Computed values

Ba₂ZrSnO₆ (Fm3̄m) by DFT (PBEsol) → heat of formation -2.9 eV/atom